Computed values

formula	space group	functional	mixing energy relative to ZnS and CdS in the F$\bar{4}$3m structure [meV atom⁻¹]
zinc cadmium sulfide ZnCdS$_{2}$	P$\bar{4}$m2	AM05	16.53